Q: What does r2SCAN meta-GGA give for an O vacancy near the interface of SiO2 on 4H-SiC, polar (0001)/(000-1) faces (4.0 Å into the amorphous SiO2 from interface 1, the Si face (0001) of 4H-SiC against SiO2, site bonded to 2 Si) (remark: one site in one model; shallow levels aren't counted)?
A: The stable charge across the gap of 4H-SiC is 0.00 e.